Calculated properties

rhombohedral BaVF₆ [#166], In(V) defect, 25% In-doped by r2SCAN+D3(BJ)-ATM -> net μ_spin per cell 2 μ_B, largest single-site spin moment (m_max) 0.596 μ_B
trigonal In₈Te₄Se₃S [#156], Sb(Te) defect (site 1 of 4), substitution level 1/12 by rVV10 (remark: doubtful) -> net μ_spin per cell 0.302 μ_B, largest single-site spin moment (m_max) 0.030 μ_B
K2NiF4-type Ca₂SiO₄, Ti(Ca) defect, substitution level 1/10 by BEEF-vdW -> net μ_spin per cell 2 μ_B, largest single-site spin moment (m_max) 1.610 μ_B
rhombohedral InGa₆P₇ [#160], V(Ga)⁰ defect (site 6 of 6), supercell of 42 atoms by r2SCAN (remark: doubtful: the moment doesn't fit the electron count, so bands are partly filled on this k-mesh) -> net μ_spin per cell 2.111 μ_B, largest single-site spin moment (m_max) 0.311 μ_B
orthorhombic MgCd₃Se₂Te₂ [#38], Bi(Se) defect, substitution level 1/8 by PBEsol+D3 -> net μ_spin per cell 1 μ_B, largest single-site spin moment (m_max) 0.441 μ_B
orthorhombic Pd₃ZnO₆ [#65], Cu(Zn) defect, substitution level 1/4 by PBEsol -> net μ_spin per cell 0.991 μ_B, largest single-site spin moment (m_max) 0.494 μ_B
orthorhombic Al₅N₃O₃ [#25], P(O) defect (2-fold site), substitution level 1/12 by LDA -> net μ_spin per cell 1 μ_B, largest single-site spin moment (m_max) 0.802 μ_B
tetragonal Mn₂Fe₄Pt₃Ni₃ [#99], Cu(Ni) defect (site 3 of 3), 16.7% Cu-doped by PBEsol (remark: doubtful: differences from other cells or methods may come from unequal k-meshes, smearings or other settings) -> net μ_spin per cell 41.24 μ_B, largest single-site spin moment (m_max) 3.370 μ_B